First-principles data

According to r2SCAN+rVV10//rev-vdW-DF2, the carbon-depositing step CC(O)O* → CO2* + C* on the (110) face of molybdenum (remark: not checked against measurements) has a reaction energy (each species adsorbed separately) of -0.52 eV. At the HSE06 hybrid DFT level, B on Si's site next to interstitial Fe in diamond cubic Si (Fd-3m) (charge +1, spin 2, about Cs symmetry, nucleus: Si with 4 Si at 2.37 to 2.45 Å and 1 Fe at 2.49 Å, 2.49 Å from the atom with the most spin) (remark: the isotropic part lacks core polarization) shows an isotropic ²⁹Si hyperfine coupling a of -5.11 MHz and an axial ²⁹Si hyperfine coupling b (A∥ = a + 2b) of -1.07 MHz.